Calculated properties

1. monoclinic AgCu4Al5 in C2/m: r²SCAN electronic density of states near the Fermi level (within about 0.2 eV) 0.196 states/eV per atom
2. monoclinic Ni2PI in Cm, under biaxial strain of +3.6% in the (001) plane: r²SCAN electronic density of states near the Fermi level (within about 0.2 eV) 0.632 states/eV per atom
3. CuO in P42/mmc, +3% biaxial strain in the (001) plane, other dimensions held: PBE electronic density of states near the Fermi level (within about 0.2 eV) 0.564 states/eV per atom, average Fermi velocity 2.944 10⁵ m/s, strain energy Es 13.83 meV atom⁻¹, average of the two in-plane principal stresses (tension taken as positive) 7.317 GPa
4. monoclinic Ni3Cd3Te4 in Pm, (010) biaxial strain, ε∥ = -2.4%, ε⊥ = 0: r²SCAN+rVV10 electronic density of states near the Fermi level (within about 0.2 eV) 0.436 states/eV per atom
5. monoclinic SnMoSe4 in P2/m: LDA electronic density of states near the Fermi level (within about 0.2 eV) 0.602 states/eV per atom
6. Ni2GeSi in P21/m, -1.6% biaxial strain in the (100) plane: LDA electronic density of states near the Fermi level (within about 0.2 eV) 0.280 states/eV per atom
7. Cu3Ge in Pm-3m: r²SCAN electronic density of states near the Fermi level (within about 0.2 eV) 0.295 states/eV per atom, average Fermi velocity 10.36 10⁵ m/s
8. trigonal ReSn2S3Se3 in P3m1: LDA electronic density of states near the Fermi level (within about 0.2 eV) 0.410 states/eV per atom